Computed values

cubic perovskite CaMoO3 by DFT (PBE) → near-Fermi-level density of states (DOS, window half-width ≈ 0.2 eV) 0.350 states/eV per atom
W3Mn [R-3m], on the lattice of W3Re by DFT (PBEsol) → near-Fermi-level density of states (DOS, window half-width ≈ 0.2 eV) 0.837 states/eV per atom, avg. Fermi velocity vF 4.131 10⁵ m/s, spin polarisation near the Fermi level 44.53 %, maximum atom-resolved spin moment 1.792 μB